Crystal & Case & Functional & Remark & Core-level As 3d5/2 binding-energy shift (relative to the substrate's own line) [eV] \\
\hline
pristine GaAs(110) & surface As atom (bonded to 3 Ga, and to C of the adsorbate; 0.5 Å below the adsorbate-free surface's top heavy atom) beside intact adsorbed hexafluorobutadiene, areal coverage of 0.74 per square nanometer & HSE06 ΔSCF on r²SCAN+rVV10 geometries & its lab check passed, but had no case like this & 0.79 \\